Crystal; Case; Functional; Remark; Electronic energy of reaction [eV]; Gibbs free energy change at 200 °C for gaseous reactants and products each at 1 bar [eV]; Gibbs free energy change at 300 °C for gaseous reactants and products each at 1 bar [eV]; Gibbs free energy change at 400 °C for gaseous reactants and products each at 1 bar [eV]
deposition of solid Rh from RhF6 vapor and 3/4 equiv of gaseous Si2H6 with 3/2 SiF4 and 9/4 H2 as gaseous byproducts; -; r2SCAN+rVV10//rev-vdW-DF2; this method missed its lab check, putting depositions too far uphill; -15.70; -16.73; -16.94; -17.14
reaction TaCp(CO)4(g) + 5/3 [AlH(CH3)2]3(g) → Al3Ta(s) + 2 Al(CH3)3(g) + CpH(g) + 4 CO(g) + 4 CH4(g); -; optB88-vdW//rev-vdW-DF2; this method missed its lab check, putting depositions too far uphill; 2.79; -2.45; -3.52; -4.56
the reaction MoCp(CO)2(NO)(g) + 1/4 CH3CH(CH3)OH(g) → Mo(s) + 1/4 CH3C(CH3)O(g) + 11/8 CH2CHCCH(g) + 3/2 CO2(g) + 1/2 N2(g); -; RPBE//rev-vdW-DF2; this method missed its lab check, putting depositions too far uphill; 1.28; -0.69; -1.06; -1.44
reaction Co(Me-amd)2(g) → Co(s) + 2 CH3CN(g) + C2H4(g) + 2 HCN(g) + 3 H2(g); Me-amd: N,N'-dimethylacetamidinate; r2SCAN+rVV10//rev-vdW-DF2; this method missed its lab check, putting depositions too far uphill; 5.61; -0.01; -0.98; -1.94